At the r2SCAN+rVV10 level, a single In adatom at a close-packed step on vicinal Ta(110) (remark: the program warned about an electronic state; the slab's magnetism may be an artefact) shows a ΔE(terrace → step foot) of -0.815 eV.
At the PBEsol level, a single Mg adatom at a square-microfacet (A-type) step on the Al(111) surface shows a ΔE(terrace → step foot) of -0.705 eV.
At the r2SCAN+rVV10 level, a single Sb adatom at a square-microfacet (A-type) step on the Zn(0001) surface shows a ΔE(terrace → step foot) of -1.143 eV.
According to PBEsol, isolated Mg(ads) at step B (triangular microfacet) of Ti(0001) has a ΔE(terrace → step foot) of -0.172 eV.
At the RPBE level, a single Ti adatom at a square-microfacet (A-type) step on the Ir(111) surface shows a ΔE(terrace → step foot) of -1.058 eV.
According to RPBE, a single Mg adatom at a square-microfacet (A-type) step on the Au(111) surface (remark: the adatom is metastable, as it's lower once it enters or rearranges the surface) has a ΔE(terrace → step foot) of -0.691 eV.
At the PBEsol level, a single Mg adatom at a close-packed step on vicinal V(110) shows a ΔE(terrace → step foot) of -0.404 eV.
At the r2SCAN+rVV10 level, a single Hf adatom at a B step (with a triangular microfacet) of Pt(111) (remark: the adatom is metastable, as it's lower once it enters or rearranges the surface; the slab's magnetism may be an artefact) shows a ΔE(terrace → step foot) of -1.258 eV.
According to RPBE, a single Ni adatom at a square-microfacet (A-type) step on the Mg(0001) surface (remark: the adatom is metastable, as it's lower once it enters or rearranges the surface) has a ΔE(terrace → step foot) of -0.844 eV.
According to RPBE, a single Ru adatom at an A step (with a square microfacet) of Re(0001) has a ΔE(terrace → step foot) of -1.022 eV.
At the RPBE level, a single In adatom at a B step (with a triangular microfacet) of Hf(0001) shows a ΔE(terrace → step foot) of -0.441 eV.
At the PBEsol level, a single Fe adatom at a close-packed step of Ag(100) (remark: the adatom is metastable, as it's lower once it enters or rearranges the surface) shows a ΔE(terrace → step foot) of -0.381 eV.